First-principles data

Calculations on VFeP2 in Pmn21 with DFT (r2SCAN) yield a maximum local moment m_max of 1.98 μ_B, a μ_0M_s of 0.66 T, an absolute DOS spin polarization at E_F of 27 % and a min(E_non-FM) − E_FM of 44 meV per magnetic atom.

Calculations on Mn4NBr5 in P-1 with r²SCAN+U+rVV10 yield a volume per atom of 22 Å³/atom.

Calculations on BiThTe in P4/nmm with DFT (r2SCAN) yield a ρ_calc of 9.97 g/cm^3, an energy relative to competing phases of -28 meV per atom, an energy of cohesion of 4.57 eV per atom and a density of states at the Fermi energy of 0.423 per eV per atom.

With DFT (r2SCAN), we obtain for Cs2LaNpO6 in Fm-3m an E_f of -2.8 eV per atom.

With hybrid DFT (HSE06), we obtain for PbThOS2 in P4/nmm a theoretical E_g of 1.7 eV.

Calculations on Ag2Te4IBr in C2 with r²SCAN+rVV10 yield an E_f of -0.1 eV per atom.

With DFT (r2SCAN), we obtain for quadruple perovskite SrCu3Fe4O12 a ρ_calc of 5.97 g/cm^3, an energy relative to competing phases of 7 meV per atom, an energy of cohesion of 4.76 eV per atom and a density of states at the Fermi energy of 0.14 per eV per atom.

With DFT (r2SCAN), we obtain for LaOsPtP2 in P4/nmm a volume per atom of 17 Å³/atom.

Calculations on BeGaBS4 in P1 with HSEsol yield a theoretical E_g of 3.0 eV.

With DFT (r2SCAN), we obtain for NiSiP4 in P21212 (no spin) a ρ_calc of 3.91 g/cm^3, an energy of cohesion of 4.09 eV per atom and a density of states at the Fermi energy of 0.084 per eV per atom.

With r²SCAN with independent particles and HSE06's gap, where absorption reaches 1 per μm, we obtain for Tl2Cu2SnS4 in Ibam (gap: HSE06, wavelength: 589, thickness: 500) (remark: by direct transitions alone, 0.68 eV above the indirect gap) an E(α = 1 μm⁻¹) of 1.72 eV.

With DFT (r2SCAN), we obtain for K2Zn3Nb2S9 in P1 a ρ_calc of 2.88 g/cm^3 and an energy relative to competing phases of 82 meV per atom.

With a fit to the RPA's screening (on r²SCAN's bands), we obtain for defect chalcopyrite HgIn2Te4 in I-4 an inverse range of the dielectric screening of 1.14 Å⁻¹.

Calculations on CsPb2BiF8 in P-3m1 with hybrid DFT (HSE06) yield a net magnetic moment μ of 0.0 Bohr magnetons per atom.

With hybrid DFT (HSE06), we obtain for LuCd2NbO6 in R3 an E_f of -2.3 eV per atom.

Calculations on Li3Ru4Rh2Si3 in I4/mmm with DFT (r2SCAN) yield a net magnetic moment μ of 0.0 Bohr magnetons per atom.

Calculations on ZrFeNi4 in F-43m with DFT (r2SCAN) yield a ρ_calc of 8.42 g/cm^3, an energy of cohesion of 5.09 eV per atom and a density of states at the Fermi energy of 0.472 per eV per atom.

With DFT (r2SCAN), we obtain for LaPtGe3 in I4mm a net magnetic moment μ of 0.0 Bohr magnetons per atom.

With rev-vdW-DF2, we obtain for Lu4O4TeSe in P4/mmm a volume per atom of 17 Å³/atom.

With PBE+U, we obtain for HgVCl4 in Imma a maximum local moment m_max of 2.45 μ_B, a μ_0M_s of 0.00 T and a min(E_non-FM) − E_FM of -13 meV per magnetic atom.

Calculations on Zn(OH)F in R3m with r²SCAN+rVV10 yield a net magnetic moment μ of 0.0 Bohr magnetons per atom.

Calculations on LaCuMgSeS2 in Cmcm with hybrid DFT (HSE06) yield a theoretical min. direct gap of 2.12 eV.

With DFT (PBE), we obtain for LiPdTl2Bi2 in F222 a ρ_calc of 10.49 g/cm^3, an energy of cohesion of 2.61 eV per atom and a density of states at the Fermi energy of 0.38 per eV per atom.

With r²SCAN+U, we obtain for Fe2VO4 in P21 a volume per atom of 11 Å³/atom.